First-principles data

Task: estimate the r2SCAN ΔSCF on r2SCAN+rVV10 geometries result for an O atom (bonded to C, and to Al of the surface) of intact adsorbed CO2 on amorphous Al2O3 with 7.2 F per nm² (coverage 0.90 per nm²) (remark: its lab check passed, but had no case like this; one small patch, and a learned potential made the glass; the surface is metastable, as it has a lower form).
Answer: EB(O 1s) (adsorbate-free surface E_vac = 0, calibrated to one experimental line) 542.54 eV, O 1s chemical shift referenced to the substrate's own O 1s line 4.82 eV, initial-state component of the O 1s binding energy shift with respect to the substrate line 3.38 eV and core-hole screening contribution to the O 1s BE shift relative to the substrate signal 1.44 eV

Task: estimate the rev-vdW-DF2//r2SCAN+rVV10 result for the reaction Hf(HCOO)4* → Hf vacancy + Hf(HCOO)4(g) at a top Hf atom (originally bonded to 6 F; already out on the surface, 6.3 Å from its lattice site) on fluorinated (1̄11) surface of monoclinic HfO₂ with 18.3 F atoms per nm² (surface: rebuilt, cell area: 1.31 nm²) (remark: not checked against measurements; the last uptake includes an O atom's return to its site; the surface has many rebuilt forms, and lower ones may exist; the surface is metastable, as it has a lower form).
Answer: desorption energy of the volatile etch product 3.46 eV